Task: estimate the PET-OMat-S (machine-learned potential) result for VPd₂Pt₂ [P4/n, no. 85] (superlattice with 2/2 periodicity).
Answer: formation energy per atom -0.32 eV atom⁻¹

Task: estimate the AM05 result for ordered Cs₀.₅K₀.₅NbN₂ [F4̄3m, no. 216] (remark: doubtful: it includes the strain energy of another functional's geometry).
Answer: formation energy per atom -0.75 eV atom⁻¹

Task: estimate the SevenNet-0 (machine-learned potential) result for Sc₂Ni₈ZnAu [P4̄m2, no. 115] (superlattice with 2/2 periodicity).
Answer: formation energy per atom -0.40 eV atom⁻¹

Q: What does vdW-DF-cx give for YNi4In [F-43m] (remark: doubtful: it includes the strain energy of another functional's geometry)?
A: The formation energy per atom is -0.42 eV atom⁻¹.

Task: estimate the r²SCAN result for Ti6AgAu [Pm-3] (1 + 1 superlattice).
Answer: formation energy per atom -0.19 eV atom⁻¹

Q: What does LDA give for Ti4Fe2IrRh [P4/mmm] (1 + 1 superlattice) (remark: doubtful: it includes the strain energy of another functional's geometry)?
A: The formation energy per atom is -0.65 eV atom⁻¹.

Q: What does r2SCAN-L give for TaRh₂Ni [Amm2, no. 38] (remark: doubtful: it includes the strain energy of another functional's geometry)?
A: The formation energy per atom is -0.47 eV atom⁻¹.

Q: What does r²SCAN give for NbRu₂Al [P4/mmm, no. 123]?
A: The formation energy per atom is -0.68 eV atom⁻¹.

Task: estimate the r²SCAN result for VNi₃ [Pmmn, no. 59].
Answer: formation energy per atom -0.22 eV atom⁻¹

Task: estimate the PET-OMAD-S (machine-learned potential) result for ordered TaZrInAl₀.₅Ga₀.₅ [P4mm, no. 99] (superlattice with 3/3 periodicity).
Answer: formation energy per atom -0.23 eV atom⁻¹

Task: estimate the GGA-PBEsol result for CaPd₂GeSi [I4mm, no. 107].
Answer: formation energy per atom -0.80 eV atom⁻¹

Q: What does SevenNet-0 (machine-learned potential) give for WPtRhCo [Ama2, no. 40] (superlattice with 1/1 periodicity)?
A: The formation energy per atom is -0.27 eV atom⁻¹.

Q: What does GGA-PBEsol give for La₂CoNi [P3̄m1, no. 164] (superlattice with 3/3 periodicity)?
A: The formation energy per atom is -0.17 eV atom⁻¹.

Q: What does r2SCAN+rVV10 give for ordered GePoTe₀.₅S₀.₅ [Pm, no. 6] (superlattice with 1/1 periodicity) (remark: doubtful: it includes the strain energy of another functional's geometry)?
A: The formation energy per atom is -0.02 eV atom⁻¹.

Q: What does r2SCAN+D3(BJ) give for InGaSe3 [R3m]?
A: The formation energy per atom is -0.68 eV atom⁻¹.

Q: What does r²SCAN give for ordered Cr₃Sn₀.₅Ge₀.₅ [P3̄m1, no. 164] (superlattice with 2/2 periodicity)?
A: The formation energy per atom is 0.39 eV atom⁻¹.